Simulation summary

* Nb3VO10 (P1): LDA (remark: doubtful: it includes the strain energy of another functional's geometry) heat of formation -2.8 eV atom⁻¹
* Cu3NbSe3Te (R3m): PET-OMAD-S (machine-learned potential) heat of formation -0.4 eV atom⁻¹
* YTi2TaO8 (I-4m2): HSE06 (remark: doubtful: it includes the strain energy of another functional's geometry) heat of formation -3.2 eV atom⁻¹
* CsCuTe (P-6m2): PBEsol heat of formation -0.6 eV atom⁻¹